| Formula | Space group | System | Theory | Remark | Result |
|---|---|---|---|---|---|
| β-yttrium disilicate | No. 12 | - | WC | doubtful: it includes the strain energy of another functional's geometry | ΔE_f -3.28 eV per atom |
| Sb2SeSTe | No. 10 | Pb(Sb) (next to 2 S, 1 Se and 3 Te), on 1 of 16 sublattice sites | LDA | doubtful: it includes the strain energy of another functional's geometry | substitutional energy -0.37 eV |